Relaxed structures from a DFT study of the aqueous equilibrium [Ce(C2H7O7P2)(H2O)7]³⁺ ⇌ [Ce(C2H6O7P2)(H2O)7]²⁺ + H⁺; ligand, in any protonation state: 1-hydroxyethane-1,1-diphosphonate

They can include metastable forms and fragments. Learned potentials proposed many of the starting structures.

A dissolved species (2 C, 1 Ce, 23 H, 15 O and 2 P atoms, charge +3, singlet), relaxed in B3LYP-D4 in a continuum of water:
43
pbc="F F F"
Ce 1.577 0.226 -0.656
O 0.106 -1.033 0.335
P -1.098 -1.728 0.987
O -1.429 -3.02 0.129
O -0.951 -2.103 2.42
C -2.533 -0.567 0.826
C -3.852 -1.33 0.973
O -2.44 0.09 -0.437
P -2.347 0.705 2.16
O -1.154 1.569 1.938
O -3.698 1.513 2.27
O -2.365 -0.087 3.518
H -4.694 -0.626 0.904
H -3.938 -2.071 0.167
H -3.907 -1.848 1.94
O 1.688 -2.048 -1.705
O 0.142 2.177 -0.322
O -0.346 -0.007 -2.187
O 1.9 1.871 -2.532
O 3.696 -0.235 -1.941
O 3.27 1.951 -0.024
O 3.175 -1.046 0.734
O 1.474 0.835 1.751
H -1.391 -2.914 -0.839
H -3.325 0.345 -0.743
H -3.757 2.315 1.72
H -1.821 -0.919 3.44
H 1.772 -2.062 -2.673
H 0.889 -2.564 -1.509
H -0.47 2.036 0.448
H -0.421 2.407 -1.078
H -0.433 0.675 -2.871
H -1.178 0.025 -1.653
H 1.159 2.427 -2.823
H 2.299 1.511 -3.341
H 4.295 0.526 -2.02
H 3.625 -0.605 -2.837
H 4.081 1.614 0.393
H 3.56 2.49 -0.78
H 2.825 -1.285 1.608
H 3.503 -1.868 0.333
H 1.972 1.642 1.958
H 0.54 1.016 2.018

A dissolved species (2 C, 1 Ce, 21 H, 14 O and 2 P atoms, charge +3, singlet), relaxed in B3LYP-D4 in a continuum of water:
40
pbc="F F F"
Ce -1.217 -0.289 -0.697
O 0.662 -1.387 -0.21
P 2.151 -1.068 0.004
O 2.824 -0.434 -1.169
O 2.914 -2.38 0.436
C 2.203 0.126 1.415
C 3.624 0.316 1.945
O 1.311 -0.357 2.418
P 1.507 1.691 0.729
O 0.134 1.424 0.179
O 2.525 2.266 -0.314
O 1.528 2.816 1.817
H 4.302 0.65 1.149
H 3.99 -0.637 2.35
H 3.624 1.069 2.748
O -3.68 -0.61 -0.944
O -1.521 -1.625 -2.737
O -2.531 1.593 0.347
O 0.468 0.214 -2.496
O -1.987 1.386 -2.36
O -1.896 -2.644 -0.194
O -1.303 -0.725 1.716
H 2.486 -2.931 1.117
H 1.499 0.076 3.268
H 2.847 1.573 -0.937
H 0.796 2.82 2.462
H -4.121 -1.124 -0.247
H -4.23 0.177 -1.091
H -1.043 -1.257 -3.5
H -2.432 -1.793 -3.029
H -3.307 1.347 0.877
H -1.964 2.13 0.924
H 0.439 1.144 -2.775
H 1.398 0.04 -2.22
H -2.756 1.902 -2.064
H -2.208 1.044 -3.242
H -2.608 -3.05 -0.716
H -2.134 -2.769 0.739
H -1.896 -0.138 2.214
H -0.395 -0.587 2.088

A dissolved species (2 C, 1 Ce, 21 H, 14 O and 2 P atoms, charge +3, singlet), relaxed in B3LYP-D4 in a continuum of water:
40
pbc="F F F"
Ce -1.219 -0.285 -0.692
O 0.674 -1.373 -0.249
P 2.163 -1.048 -0.037
O 2.823 -0.388 -1.202
O 2.934 -2.364 0.366
C 2.216 0.116 1.398
C 3.639 0.307 1.919
O 1.337 -0.398 2.397
P 1.499 1.688 0.753
O 0.122 1.42 0.211
O 2.502 2.293 -0.288
O 1.522 2.792 1.863
H 4.307 0.665 1.125
H 4.017 -0.653 2.299
H 3.64 1.041 2.739
O -3.681 -0.636 -0.914
O -1.536 -1.562 -2.773
O -2.547 1.563 0.402
O 0.442 0.286 -2.496
O -2.033 1.42 -2.304
O -1.857 -2.664 -0.259
O -1.279 -0.779 1.709
H 2.514 -2.925 1.044
H 1.534 0.011 3.257
H 2.828 1.614 -0.925
H 0.8 2.773 2.519
H -4.105 -1.153 -0.208
H -4.238 0.149 -1.048
H -1.104 -1.15 -3.54
H -2.451 -1.759 -3.036
H -3.311 1.29 0.938
H -1.979 2.091 0.987
H 0.41 1.224 -2.745
H 1.375 0.105 -2.234
H -2.807 1.916 -1.989
H -2.252 1.104 -3.196
H -2.583 -3.056 -0.771
H -2.067 -2.822 0.677
H -1.877 -0.214 2.225
H -0.37 -0.638 2.078

A dissolved species (2 C, 1 Ce, 21 H, 14 O and 2 P atoms, charge +3, singlet), relaxed in B3LYP-D4 in a continuum of water:
40
pbc="F F F"
Ce -1.205 -0.298 -0.728
O 0.631 -1.422 -0.213
P 2.141 -1.161 -0.036
O 2.829 -0.661 -1.254
O 2.828 -2.487 0.483
C 2.257 0.065 1.345
C 3.698 0.251 1.817
O 1.406 -0.437 2.38
P 1.491 1.646 0.796
O 0.2 1.4 0.07
O 2.588 2.376 -0.04
O 1.288 2.554 2.065
H 4.343 0.578 0.992
H 4.073 -0.705 2.208
H 3.737 1.004 2.618
O -3.675 -0.581 -0.991
O -1.509 -1.688 -2.727
O -2.484 1.621 0.288
O 0.505 0.122 -2.54
O -1.937 1.355 -2.425
O -1.95 -2.611 -0.126
O -1.271 -0.654 1.718
H 2.379 -2.954 1.211
H 1.659 -0.049 3.235
H 2.372 3.251 -0.417
H 0.501 2.373 2.612
H -4.141 -1.016 -0.257
H -4.188 0.217 -1.204
H -1.006 -1.352 -3.488
H -2.417 -1.847 -3.035
H -3.284 1.398 0.792
H -1.927 2.153 0.88
H 0.512 1.052 -2.818
H 1.427 -0.085 -2.255
H -2.698 1.891 -2.144
H -2.156 1.005 -3.304
H -2.687 -3.012 -0.616
H -2.172 -2.69 0.816
H -1.803 -0.008 2.21
H -0.355 -0.595 2.085

A dissolved species (2 C, 1 Ce, 21 H, 14 O and 2 P atoms, charge +3, singlet), relaxed in B3LYP-D4 in a continuum of water:
40
pbc="F F F"
Ce -0.805 0.417 1.063
O 0.214 -1.417 0.411
P 1.347 -2.07 -0.41
O 2.678 -2.149 0.226
O 0.852 -3.523 -0.822
C 1.394 -1.123 -2.003
C 2.47 -1.671 -2.939
O 0.078 -1.246 -2.558
P 1.6 0.669 -1.668
O 0.569 1.162 -0.695
O 1.512 1.439 -3.037
O 3.084 0.833 -1.209
H 2.448 -1.126 -3.894
H 2.274 -2.735 -3.133
H 3.467 -1.567 -2.493
O 1.42 0.973 1.982
O -1.946 -0.26 -1
O -2.549 -1.235 1.67
O -3.066 1.534 0.928
O -0.134 -0.935 3.097
O -1.456 1.417 3.236
O -0.598 2.912 0.911
H -0.07 -3.585 -1.134
H 0.098 -1.068 -3.514
H 0.615 1.634 -3.368
H 3.387 1.725 -0.953
H 1.698 1.898 1.884
H 1.513 0.75 2.923
H -2.451 0.444 -1.439
H -1.303 -0.609 -1.665
H -2.93 -1.155 2.561
H -3.301 -1.305 1.059
H -3.122 2.266 0.29
H -3.817 0.951 0.726
H -0.785 -0.984 3.816
H 0.072 -1.854 2.858
H -0.732 1.674 3.83
H -2.04 2.191 3.168
H -1.288 3.492 1.274
H -0.396 3.239 0.02

A dissolved species (2 C, 1 Ce, 19 H, 13 O and 2 P atoms, charge +3, singlet), relaxed in B3LYP-D4 in a continuum of water:
37
pbc="F F F"
Ce -1.059 0.807 0.727
O 0.95 -0.278 0.945
P 1.977 -1.047 0.153
O 3.236 -0.217 -0.249
O 2.532 -2.27 0.965
C 1.27 -1.666 -1.424
C 2.322 -2.346 -2.298
O 0.231 -2.57 -1.026
P 0.384 -0.332 -2.369
O -0.583 0.315 -1.354
O -0.223 -0.886 -3.596
O 1.488 0.747 -2.748
H 3.098 -1.633 -2.606
H 2.796 -3.169 -1.743
H 1.836 -2.754 -3.195
O -3.275 0.8 -0.31
O 0.49 2.235 2.003
O -1.46 -0.002 3.009
O -2.538 2.403 1.914
O -0.746 2.91 -0.484
O -1.667 -1.559 0.67
H 3.715 0.263 0.454
H 1.876 -2.816 1.44
H 0.597 -3.459 -0.88
H 1.764 1.361 -2.044
H -3.311 0.643 -1.269
H -3.887 1.532 -0.123
H 0.087 2.942 2.536
H 1.11 1.77 2.589
H -1.034 0.49 3.732
H -1.238 -0.939 3.147
H -2.586 3.317 1.588
H -2.461 2.465 2.881
H -0.953 3.758 -0.059
H -1.112 2.951 -1.383
H -2.57 -1.729 0.354
H -1.056 -2.037 0.054

A dissolved species (2 C, 1 Ce, 21 H, 14 O and 2 P atoms, charge +3, singlet), relaxed in B3LYP-D4 in a continuum of water:
40
pbc="F F F"
Ce -1.218 -1.474 0.813
O -0.694 0.488 -0.344
P 0.122 1.057 -1.469
O 0.463 -0.01 -2.553
O -0.603 2.186 -2.281
C 1.704 1.738 -0.805
C 2.518 2.42 -1.907
O 2.418 0.665 -0.197
P 1.251 2.944 0.517
O 0.067 3.721 0.106
O 2.5 3.864 0.787
O 0.972 2.11 1.837
H 3.482 2.748 -1.493
H 1.987 3.293 -2.311
H 2.702 1.708 -2.725
O -2.033 -3.763 0.236
O -2.693 -1.346 -1.242
O 1.118 -1.109 1.41
O -3.558 -1.139 1.542
O -1.239 0.385 2.462
O -1.019 -2.603 2.524
O 0.259 -2.291 -1.191
H -4.26 -1.306 0.891
H -0.656 -2.255 3.358
H -0.548 1.049 2.255
H -2.261 -1.041 -2.057
H 2.969 0.218 -0.863
H -2.048 -4.057 -0.689
H -0.145 -3.031 -1.676
H 1.669 -1.886 1.593
H -0.723 3.01 -1.76
H -3.824 -1.601 2.354
H 1.128 -2.612 -0.894
H 3.313 3.448 1.13
H -1.64 -4.491 0.745
H -3.219 -2.122 -1.494
H 0.447 -0.944 -2.181
H 1.732 1.659 2.25
H -2.079 0.873 2.492
H 1.64 -0.501 0.831

A dissolved species (2 C, 1 Ce, 17 H, 12 O and 2 P atoms, charge +3, singlet), relaxed in B3LYP-D4 in a continuum of water:
34
pbc="F F F"
Ce 1.594 -0.583 0.405
O -0.115 -1.263 -0.776
P -1.656 -1.114 -0.862
O -2.116 -1.593 -2.293
O -2.437 -1.789 0.204
C -1.972 0.707 -0.735
C -3.436 1.041 -1.023
O -1.088 1.375 -1.632
P -1.501 1.138 0.997
O -0.048 0.776 1.214
O -1.794 2.641 1.304
O -2.491 0.411 1.963
H -3.678 0.742 -2.052
H -3.593 2.125 -0.919
H -4.108 0.519 -0.33
O 3.876 0.268 0.355
O 1.556 1.065 -1.306
O 2.758 -2.134 -1.032
O 2.255 -0.167 2.712
O 0.808 -2.485 1.661
H 4.089 1.008 0.95
H 2.028 1.895 -1.126
H 1.934 0.654 3.124
H 0.416 -3.23 1.174
H 3.706 -2.012 -1.214
H -2.671 -0.52 1.679
H -1.413 2.274 -1.812
H -1.554 -1.332 -3.047
H -1.127 3.288 1.005
H 3.195 -0.25 2.95
H 1.385 -2.865 2.347
H 0.606 1.294 -1.499
H 2.337 -2.379 -1.875
H 4.251 0.494 -0.514

A dissolved species with 12 outer waters (2 C, 1 Ce, 45 H, 26 O and 2 P atoms, charge +3, singlet), relaxed in B3LYP-D4 in a continuum of water:
76
pbc="F F F"
Ce 0.208 -0.429 -1.054
O 2.044 -1.55 -0.544
P 3.525 -1.348 -0.173
O 4.369 -0.811 -1.286
O 4.028 -2.713 0.414
C 3.541 -0.102 1.192
C 4.936 0.041 1.808
O 2.583 -0.513 2.158
P 2.978 1.468 0.399
O 1.702 1.212 -0.368
O 4.158 1.942 -0.538
O 2.813 2.578 1.448
H 5.692 0.276 1.047
H 5.207 -0.904 2.3
H 4.934 0.842 2.561
O -2.245 -0.824 -1.025
O 0.122 -2.123 -2.833
O -0.936 1.633 -0.178
O 2.001 -0.031 -2.902
O -0.657 0.835 -2.907
O -0.366 -2.825 -0.091
O 0.033 -0.617 1.383
H 3.251 -3.327 0.682
H 2.565 0.115 2.935
H 4.494 1.195 -1.088
H 1.778 2.836 1.681
H -2.545 -1.195 -0.158
H -2.836 -0.04 -1.173
H -0.291 -1.77 -3.657
H -0.379 -2.952 -2.638
H -1.771 1.518 0.307
H -0.373 2.191 0.399
H 2.018 0.911 -3.133
H 2.893 -0.227 -2.549
H -1.308 1.589 -2.809
H -0.965 0.29 -3.673
H -0.881 -3.418 -0.687
H -0.915 -2.678 0.695
H -0.403 0.082 1.931
H 0.969 -0.654 1.715
O -3.271 -2.336 -3.146
H -4.24 -2.33 -3.169
H -3.014 -1.796 -2.364
O -1.467 -0.995 -4.729
H -2.262 -1.462 -4.38
H -1.513 -1.023 -5.696
O -3.196 -1.529 1.438
H -2.577 -1.819 2.128
H -3.948 -2.139 1.495
O 0.457 3.116 1.852
H -0.045 2.51 2.454
H 0.262 4.053 2.122
O -1.528 -4.179 -2.136
H -1.486 -5.097 -2.443
H -2.313 -3.759 -2.559
O -4.013 1.238 -1.165
H -3.994 1.366 -0.189
H -4.926 1.005 -1.391
O -2.469 2.779 -2.797
H -3.106 2.355 -2.173
H -2.162 3.58 -2.345
O -3.431 1.211 1.554
H -4.168 1.557 2.081
H -3.498 0.227 1.602
O 2.357 1.166 4.228
H 1.813 0.796 4.941
H 1.854 1.929 3.901
O 1.954 -4.165 0.956
H 1.775 -4.264 1.904
H 1.177 -3.681 0.594
O -1.083 1.262 3.017
H -1.987 1.337 2.627
H -1.201 1.013 3.946
O 0.008 5.685 2.495
H 0.166 5.903 3.428
H -0.901 5.98 2.326

A dissolved species with 12 outer waters (2 C, 1 Ce, 45 H, 26 O and 2 P atoms, charge +3, singlet), relaxed in B3LYP-D4 in a continuum of water:
76
pbc="F F F"
Ce -0.315 -0.211 -0.633
O 1.683 -1.237 -0.402
P 3.172 -0.84 -0.365
O 3.632 -0.123 -1.605
O 4.052 -2.088 -0.061
C 3.33 0.336 1.057
C 4.796 0.592 1.412
O 2.603 -0.222 2.145
P 2.489 1.877 0.494
O 1.072 1.546 0.105
O 3.343 2.446 -0.706
O 2.58 3 1.553
H 5.364 0.938 0.537
H 5.245 -0.342 1.778
H 4.869 1.353 2.201
O -2.745 -0.689 -0.42
O -0.688 -1.668 -2.492
O -1.544 1.727 0.477
O 1.07 0.468 -2.573
O -1.522 1.281 -2.17
O -0.806 -2.594 0.167
O -0.067 -0.543 1.798
H 3.726 -2.727 0.699
H 2.787 0.273 2.994
H 3.607 1.702 -1.309
H 1.9 2.99 2.338
H -3.025 -1.041 0.463
H -3.31 0.081 -0.592
H -0.73 -1.327 -3.433
H -1.374 -2.367 -2.396
H -2.283 1.56 1.116
H -0.882 2.253 0.951
H 1.058 1.452 -2.708
H 2.017 0.244 -2.43
H -1.995 1.906 -1.596
H -2.187 0.932 -2.828
H -1.501 -3.054 -0.365
H -1.151 -2.506 1.07
H -0.465 0.112 2.426
H 0.908 -0.492 1.971
O -3.41 1.236 2.377
H -4.239 1.721 2.501
H -3.637 0.278 2.332
O -3.254 0.391 -3.991
H -3.777 1.095 -4.455
H -3.899 -0.262 -3.677
O 1.105 -4.618 0.444
H 0.446 -3.896 0.333
H 0.619 -5.342 0.869
O -1.011 1.23 3.634
H -1.946 1.355 3.342
H -1.058 0.841 4.521
O 1.256 3.159 -2.872
H 0.477 3.621 -2.523
H 1.951 3.318 -2.209
O -2.441 -3.637 -1.723
H -2.334 -4.553 -2.022
H -3.398 -3.471 -1.721
O -4.565 2.386 -5.279
H -5.261 2.81 -4.752
H -5.015 2.099 -6.09
O -3.533 -1.493 2.049
H -2.872 -1.922 2.617
H -4.327 -2.048 2.112
O 1.039 2.964 3.554
H 0.794 3.834 3.904
H 0.214 2.409 3.543
O 2.956 1.127 4.417
H 2.677 0.63 5.202
H 2.288 1.839 4.307
O -0.993 -0.808 -4.981
H -1.828 -0.318 -4.788
H -0.347 -0.126 -5.221
O 3.242 -3.661 1.735
H 2.953 -3.144 2.503
H 2.411 -4.044 1.338
